Computed values

Formula & Case & Method & Remark & Result \\
\hline
SiO$_{2}$/Si(110) & Si vacancy (charge 0; 1.0 Å into the Si from the interface; nearest its centre are O at 1.4 Å, Si at 2.3 Å and Si at 2.4 Å) in a stack & PBEsol on HSE06 geometries & atoms' shifts narrowly missed their lab check; one small model of the interface; atoms move off their sites & defect-induced initial-state O 1s CLS of a single atom at 3.8 Å from the centre of the defect -0.01 eV; defect-induced initial-state Si 2p CLS of a single atom at 3.9 Å from the centre of the defect -0.06 eV; initial-state O 1s BE shift due to the defect for the atom with the lower of 2 distinct values 4.0 Å from its center 0.02 eV; defect-induced O 1s core-level binding energy shift (initial-state approximation, single atom at 4.0 Å from the defect centre, higher-valued of 2 groups there) 0.13 eV; defect-induced initial-state Si 2p CLS of a single atom at 4.1 Å from the centre of the defect -0.02 eV \\
amorphous InGaZnO$_{4}$ with an amorphous HfO$_{2}$ overlayer & O vacancy (charge 0; 5.2 Å into the amorphous InGaZnO4 from the interface; nearest its centre are In at 1.6 Å, Ga at 1.7 Å and In at 2.6 Å) in a stack & PBEsol on HSE06 geometries & atoms' shifts narrowly missed their lab check; one small model of the interface & initial-state O 1s BE shift due to the defect for the atom with the lower of 2 distinct values 3.5 Å from its center -0.17 eV; defect-induced O 1s core-level binding energy shift (initial-state approximation, single atom at 3.5 Å from the defect centre, higher-valued of 2 groups there) 0.00 eV; defect-induced initial-state Ga 2p CLS of a single atom at 3.5 Å from the centre of the defect 0.05 eV; defect-induced initial-state In 3d CLS of a single atom at 3.5 Å from the centre of the defect -0.04 eV \\
SiO$_{2}$ on the {0001} faces of 4H-SiC & O vacancy (charge 0; 3.8 Å into the amorphous SiO2 from the interface at the C face (000-1) of 4H-SiC; nearest its centre are Si at 1.4 Å, Si at 1.4 Å and O at 2.4 Å) in a stack & PBEsol on HSE06 geometries & atoms' shifts narrowly missed their lab check; one small model of the interface & mean initial-state O 1s core-level shift (CLS) in binding energy due to the defect for 2 atoms at 3.4 Å from its centre 0.00 eV; mean initial-state Si 2p core-level shift (CLS) in binding energy due to the defect for 2 atoms at 3.5 Å from its centre 0.04 eV; mean initial-state Si 2p core-level shift (CLS) in binding energy due to the defect for 2 atoms at 3.9 Å from its centre -0.01 eV; defect-induced initial-state O 1s CLS of a single atom at 4.0 Å from the centre of the defect -0.03 eV \\
amorphous InGaZn$_{4}$O$_{7}$ with an amorphous Al$_{2}$O$_{3}$ overlayer & Si on Zn's site with added H (charge +3; 2.3 Å into the amorphous InGaZn4O7 from the interface; nearest its centre are O at 1.6 Å, Zn at 1.9 Å and Zn at 2.1 Å) in a stack & PBEsol on HSE06 geometries & atoms' shifts narrowly missed their lab check; one small model of the interface; includes a wider rearrangement of the stack & defect-induced initial-state O 1s CLS of a single atom at 3.7 Å from the centre of the defect 1.50 eV; defect-induced initial-state Zn 2p CLS of a single atom at 4.2 Å from the centre of the defect 0.55 eV; defect-induced initial-state O 1s CLS of a single atom at 4.3 Å from the centre of the defect 0.43 eV; defect-induced initial-state In 3d CLS of a single atom at 4.8 Å from the centre of the defect 0.80 eV; defect-induced initial-state O 1s CLS of a single atom at 4.9 Å from the centre of the defect 0.58 eV \\
monoclinic HfO$_{2}$(001)/amorphous SiO$_{2}$ stack & O vacancy (charge +2; 0.5 Å into the monoclinic HfO2 from the interface; nearest its centre are O at 2.1 Å, Hf at 2.3 Å and Hf at 2.5 Å) in a stack & PBEsol on HSE06 geometries & atoms' shifts narrowly missed their lab check; one small model of the interface; atoms move off their sites & defect-induced initial-state O 1s CLS of a single atom at 3.2 Å from the centre of the defect 1.02 eV; defect-induced initial-state Si 2p CLS of a single atom at 3.2 Å from the centre of the defect 1.06 eV; defect-induced initial-state O 1s CLS of a single atom at 3.5 Å from the centre of the defect 0.42 eV; defect-induced initial-state O 1s CLS of a single atom at 3.6 Å from the centre of the defect 0.73 eV; defect-induced initial-state Hf 4f CLS of a single atom at 3.7 Å from the centre of the defect 0.50 eV \\
film of SiO$_{2}$ on (001) Si$_{0.5}$Ge$_{0.5}$ fully strained to Si & interstitial H (charge +1; 4.8 Å into the amorphous SiO2 from the interface; nearest its centre are H at 0.0 Å, O at 1.0 Å and O at 1.4 Å) in a stack & PBEsol on HSE06 geometries & atoms' shifts narrowly missed their lab check; one small model of the interface; the alloy is an ordered stand-in & defect-induced initial-state O 1s CLS of a single atom at 1.0 Å from the centre of the defect 2.94 eV; defect-induced initial-state O 1s CLS of a single atom at 1.4 Å from the centre of the defect 1.86 eV; defect-induced initial-state Si 2p CLS of a single atom at 2.3 Å from the centre of the defect 1.44 eV; defect-induced initial-state O 1s CLS of a single atom at 2.4 Å from the centre of the defect 1.28 eV; initial-state Si 2p BE shift due to the defect for the atom with the lower of 2 distinct values 2.4 Å from its center 1.24 eV; defect-induced Si 2p core-level binding energy shift (initial-state approximation, single atom at 2.4 Å from the defect centre, higher-valued of 2 groups there) 1.37 eV \\
amorphous Al2O3 on amorphous InGaZnO4 & O vacancy with added N (charge -1; 0.1 Å into the amorphous InGaZnO4 from the interface; nearest its centre are N at 0.0 Å, Al at 1.8 Å and Ga at 1.9 Å) in a stack & PBEsol on HSE06 geometries & atoms' shifts narrowly missed their lab check; one small model of the interface; includes a wider rearrangement of the stack & mean initial-state O 1s core-level shift (CLS) in binding energy due to the defect for 2 atoms at 2.8 Å from its centre -0.32 eV; initial-state O 1s BE shift due to the defect for the atom with the lower of 2 distinct values 2.9 Å from its center -0.47 eV; defect-induced O 1s core-level binding energy shift (initial-state approximation, single atom at 2.9 Å from the defect centre, higher-valued of 2 groups there) 0.66 eV; defect-induced initial-state O 1s CLS of a single atom at 3.0 Å from the centre of the defect -0.35 eV; defect-induced initial-state O 1s CLS of a single atom at 3.1 Å from the centre of the defect -0.22 eV; initial-state O 1s BE shift due to the defect for the atom with the lower of 2 distinct values 3.2 Å from its center -0.15 eV \\
amorphous HfO$_{2}$ sandwiched between TiN(001) electrodes with 5.2 additional O atoms/nm² & interstitial O (4.3 Å into the amorphous HfO2 from the electrode's outer plane; nearest its centre are O at 0.0 Å, Hf at 1.9 Å and Hf at 1.9 Å) in a stack & PBEsol on r2SCAN geometries & atoms' shifts narrowly missed their lab check; one small model of the interface; the stack has a lower, rebuilt form; includes a wider rearrangement of the stack; atoms move off their sites & defect-induced initial-state O 1s binding-energy shift for one atom 3.0 Å from the defect center (3rd highest value among 3 site types at that distance) -0.19 eV; change in O 1s binding energy on introducing the defect (initial-state model, single-atom value, 2nd highest among 3 kinds of site 3.0 Å from the defect centre) -0.13 eV; initial-state O 1s core-level shift (CLS) in binding energy due to the defect for a single atom at 3.0 Å from its centre (highest in value of 3 inequivalent sites there) -0.05 eV; defect-induced initial-state O 1s CLS of a single atom at 3.1 Å from the centre of the defect -0.13 eV; defect-induced initial-state O 1s CLS of a single atom at 3.2 Å from the centre of the defect 0.03 eV; mean initial-state O 1s core-level shift (CLS) in binding energy due to the defect for 2 atoms at 3.4 Å from its centre -0.07 eV \\
amorphous In$_{3}$GaZn$_{2}$O$_{8}$ with an amorphous Al$_{2}$O$_{3}$ overlayer & O vacancy (charge 0; 2.8 Å into the amorphous In3GaZn2O8 from the interface; nearest its centre are Zn at 1.5 Å, In at 2.2 Å and Zn at 2.4 Å) in a stack & PBEsol on HSE06 geometries & atoms' shifts narrowly missed their lab check; one small model of the interface; includes a wider rearrangement of the stack & initial-state O 1s BE shift due to the defect for the atom with the lower of 2 distinct values 3.5 Å from its center -0.15 eV; defect-induced O 1s core-level binding energy shift (initial-state approximation, single atom at 3.5 Å from the defect centre, higher-valued of 2 groups there) 0.09 eV; defect-induced initial-state In 3d CLS of a single atom at 3.7 Å from the centre of the defect -0.16 eV; defect-induced initial-state O 1s CLS of a single atom at 3.7 Å from the centre of the defect -0.39 eV; defect-induced initial-state O 1s CLS of a single atom at 3.8 Å from the centre of the defect -0.18 eV \\
amorphous SiO$_{2}$ with an amorphous Al$_{2}$O$_{3}$ overlayer & O vacancy (charge +2; 4.4 Å into the amorphous Al2O3 from the interface; nearest its centre are O at 1.6 Å, Al at 1.8 Å and Al at 1.9 Å) in a stack & PBEsol on HSE06 geometries & atoms' shifts narrowly missed their lab check; one small model of the interface; includes a wider rearrangement of the stack & defect-induced initial-state O 1s CLS of a single atom at 2.6 Å from the centre of the defect 0.92 eV; defect-induced initial-state O 1s CLS of a single atom at 2.7 Å from the centre of the defect 2.85 eV; defect-induced initial-state Al 2p CLS of a single atom at 2.9 Å from the centre of the defect 0.94 eV; defect-induced initial-state O 1s CLS of a single atom at 2.9 Å from the centre of the defect 0.71 eV; defect-induced initial-state O 1s CLS of a single atom at 3.1 Å from the centre of the defect 0.84 eV; defect-induced initial-state O 1s CLS of a single atom at 3.3 Å from the centre of the defect -0.68 eV \\
amorphous InGaZnO$_{4}$ with an amorphous SiO$_{2}$ overlayer & Ga vacancy with added H (charge -2; 2.9 Å into the amorphous InGaZnO4 from the interface; nearest its centre are H at 0.7 Å, O at 1.3 Å and O at 1.7 Å) in a stack & PBEsol on HSE06 geometries & atoms' shifts narrowly missed their lab check; one small model of the interface; includes a wider rearrangement of the stack & defect-induced initial-state O 1s CLS of a single atom at 1.3 Å from the centre of the defect -0.09 eV; defect-induced initial-state O 1s CLS of a single atom at 1.7 Å from the centre of the defect -0.96 eV; defect-induced initial-state Zn 2p CLS of a single atom at 2.3 Å from the centre of the defect -0.32 eV; defect-induced initial-state O 1s CLS of a single atom at 2.5 Å from the centre of the defect -0.60 eV; defect-induced initial-state In 3d CLS of a single atom at 2.7 Å from the centre of the defect 0.09 eV; defect-induced initial-state O 1s CLS of a single atom at 2.7 Å from the centre of the defect -1.04 eV \\
slab of GaN with SiO$_{2}$-covered polar faces & O vacancy (charge 0; 4.4 Å into the amorphous SiO2 from the interface at the Ga face (0001) of GaN; nearest its centre are Si at 1.4 Å, Si at 1.4 Å and O at 2.3 Å) in a stack & PBEsol on HSE06 geometries & atoms' shifts narrowly missed their lab check; one small model of the interface & defect-induced initial-state O 1s CLS of a single atom at 3.8 Å from the centre of the defect 0.00 eV; defect-induced initial-state Si 2p CLS of a single atom at 3.9 Å from the centre of the defect -0.01 eV \\
amorphous Al$_{2}$O$_{3}$ sandwiched between TiN(001) electrodes with 5.2 additional O atoms/nm² & La on Al's site (3.6 Å into the amorphous Al2O3 from the electrode's outer plane; nearest its centre are La at 0.0 Å, O at 2.3 Å and O at 2.4 Å) in a stack & PBEsol on r2SCAN geometries & atoms' shifts narrowly missed their lab check; one small model of the interface; the stack has a lower, rebuilt form; includes a wider rearrangement of the stack; atoms move off their sites & defect-induced O 1s core-level binding energy shift (initial-state approximation, single atom at 2.7 Å from the defect centre, higher-valued of 2 groups there) 1.06 eV; defect-induced initial-state Al 2p binding-energy shift averaged over 2 atoms 3.3 Å from the defect center (lower-valued of 2 site types at that distance) 0.17 eV; defect-induced Al 2p core-level binding energy shift (initial-state approximation, single atom at 3.3 Å from the defect centre, higher-valued of 2 groups there) 0.57 eV; defect-induced initial-state O 1s CLS of a single atom at 3.3 Å from the centre of the defect 0.36 eV; initial-state Al 2p BE shift due to the defect for the atom with the lower of 2 distinct values 3.4 Å from its center 0.00 eV; defect-induced Al 2p core-level binding energy shift (initial-state approximation, single atom at 3.4 Å from the defect centre, higher-valued of 2 groups there) 0.25 eV \\
non-crystalline HfO$_{2}$ confined between the (001) faces of two Ti$_{3}$AlC electrodes & Al on Ti's site (in the electrode's outer plane; nearest its centre are Al at 0.0 Å, O at 1.9 Å and C at 2.1 Å) in a stack & PBEsol on r2SCAN geometries & atoms' shifts narrowly missed their lab check; one small model of the interface; the stack's own moments are left out & defect-induced initial-state O 1s CLS of a single atom at 1.9 Å from the centre of the defect -0.01 eV; defect-induced initial-state C 1s CLS of a single atom at 2.1 Å from the centre of the defect 0.10 eV; defect-induced initial-state Ti 2p CLS of a single atom at 2.8 Å from the centre of the defect -0.03 eV; defect-induced initial-state Al 2p CLS of a single atom at 2.8 Å from the centre of the defect 0.09 eV; mean initial-state Ti 2p core-level shift (CLS) in binding energy due to the defect for 3 atoms at 2.9 Å from its centre -0.07 eV; mean initial-state Al 2p core-level shift (CLS) in binding energy due to the defect for 2 atoms at 3.0 Å from its centre -0.01 eV \\
SiO$_{2}$/Si$_{3}$N$_{4}$ interface & O vacancy (charge 0; 4.0 Å into the amorphous SiO2 from the interface; nearest its centre are Si at 1.3 Å, Si at 1.4 Å and O at 2.1 Å) in a stack & PBEsol on HSE06 geometries & atoms' shifts narrowly missed their lab check; one small model of the interface & defect-induced initial-state O 1s CLS of a single atom at 2.6 Å from the centre of the defect -0.08 eV; defect-induced initial-state O 1s CLS of a single atom at 2.7 Å from the centre of the defect -0.10 eV; defect-induced initial-state Si 2p CLS of a single atom at 3.3 Å from the centre of the defect -0.02 eV; defect-induced initial-state O 1s CLS of a single atom at 3.3 Å from the centre of the defect -0.05 eV; defect-induced initial-state Si 2p CLS of a single atom at 3.7 Å from the centre of the defect 0.06 eV; initial-state Si 2p BE shift due to the defect for the atom with the lower of 2 distinct values 3.9 Å from its center -0.01 eV \\
Si$_{4}$O$_{5}$N$_{2}$/Si(001) & Si vacancy (charge -1; spin moment 1 μB; 1.8 Å into the Si from the interface; nearest its centre are O at 1.5 Å, Si at 2.3 Å and Si at 2.3 Å) in a stack & PBEsol on HSE06 geometries & atoms' shifts narrowly missed their lab check; one small model of the interface & defect-induced initial-state O 1s CLS of a single atom at 1.5 Å from the centre of the defect 0.13 eV; initial-state Si 2p BE shift due to the defect for the atom with the lower of 2 distinct values 2.3 Å from its center -0.59 eV; defect-induced Si 2p core-level binding energy shift (initial-state approximation, single atom at 2.3 Å from the defect centre, higher-valued of 2 groups there) 0.31 eV; defect-induced initial-state Si 2p CLS of a single atom at 2.4 Å from the centre of the defect -0.84 eV; defect-induced initial-state Si 2p CLS of a single atom at 2.5 Å from the centre of the defect 0.24 eV; defect-induced initial-state O 1s CLS of a single atom at 3.4 Å from the centre of the defect -0.29 eV \\
amorphous HfO2 on amorphous Al2O3 & O vacancy (charge 0; 0.5 Å into the amorphous Al2O3 from the interface; nearest its centre are Al at 1.6 Å, Hf at 1.8 Å and O at 2.2 Å) in a stack & PBEsol on HSE06 geometries & atoms' shifts narrowly missed their lab check; one small model of the interface & defect-induced initial-state O 1s CLS of a single atom at 2.9 Å from the centre of the defect -0.03 eV; defect-induced initial-state O 1s CLS of a single atom at 3.0 Å from the centre of the defect -0.24 eV; defect-induced initial-state O 1s CLS of a single atom at 3.1 Å from the centre of the defect -0.16 eV; initial-state O 1s BE shift due to the defect for the atom with the lower of 2 distinct values 3.2 Å from its center -0.06 eV; defect-induced O 1s core-level binding energy shift (initial-state approximation, single atom at 3.2 Å from the defect centre, higher-valued of 2 groups there) 0.11 eV; defect-induced initial-state O 1s CLS of a single atom at 3.3 Å from the centre of the defect -0.33 eV \\
HfO$_{2}$/SiO$_{2}$/Si(001) & interstitial H (charge 0; spin moment 1 μB; 0.2 Å into the Si from the Si/SiO2 interface at the channel's upper face; nearest its centre are H at 0.0 Å, Si at 1.5 Å and Si at 2.4 Å) in a stack & PBEsol on HSE06 geometries & atoms' shifts narrowly missed their lab check; one small model of the interface & defect-induced initial-state O 1s CLS of a single atom at 3.3 Å from the centre of the defect 0.11 eV; defect-induced initial-state Si 2p CLS of a single atom at 3.4 Å from the centre of the defect -0.05 eV; mean initial-state Si 2p core-level shift (CLS) in binding energy due to the defect for 2 atoms at 3.6 Å from its centre 0.12 eV; defect-induced initial-state O 1s CLS of a single atom at 3.9 Å from the centre of the defect 0.02 eV; defect-induced initial-state Si 2p CLS of a single atom at 3.9 Å from the centre of the defect -0.21 eV; defect-induced initial-state Si 2p CLS of a single atom at 4.1 Å from the centre of the defect 0.15 eV \\
amorphous InGa$_{3}$Zn$_{2}$O$_{8}$ with an amorphous Al$_{2}$O$_{3}$ overlayer & O vacancy with added 2 H (charge +2; 0.9 Å into the amorphous InGa3Zn2O8 from the interface; nearest its centre are O at 1.7 Å, H at 1.8 Å and O at 1.8 Å) in a stack & PBEsol on HSE06 geometries & atoms' shifts narrowly missed their lab check; one small model of the interface; includes a wider rearrangement of the stack & defect-induced initial-state O 1s CLS of a single atom at 3.7 Å from the centre of the defect 0.31 eV; initial-state O 1s BE shift due to the defect for the atom with the lower of 2 distinct values 3.9 Å from its center 0.04 eV; defect-induced O 1s core-level binding energy shift (initial-state approximation, single atom at 3.9 Å from the defect centre, higher-valued of 2 groups there) 0.22 eV; defect-induced initial-state Zn 2p CLS of a single atom at 4.4 Å from the centre of the defect 0.14 eV; defect-induced initial-state Al 2p CLS of a single atom at 4.4 Å from the centre of the defect 0.21 eV; defect-induced initial-state O 1s CLS of a single atom at 4.6 Å from the centre of the defect 0.02 eV \\